1. vacancy-ordered double perovskite Br6Cs2Te: r²SCAN+rVV10 formation energy per atom -1.3 eV/atom
2. Co3Hf2Zr in P4/mmm: r2SCAN meta-GGA formation energy per atom -0.4 eV/atom
3. CaN3W in C2/m: r2SCAN meta-GGA formation energy per atom -0.8 eV/atom
4. As3Ir4La2Mn in P-4m2: r2SCAN meta-GGA formation energy per atom -0.9 eV/atom